DFT results

Task: estimate the r²SCAN+rVV10 result for a free-standing (-111) film of 5 cation layers cut from monoclinic (P21/c) HfO2 (at +3% biaxial strain, bare) (remark: not checked against measurements).
Answer: ECN of cation layer 1 from each surface, averaged over the two sides 5.6, ECN of cation layer 2 from each surface, averaged over the two sides 6.6 and ECN of cation layer 3 from each surface, averaged over the two sides 6.6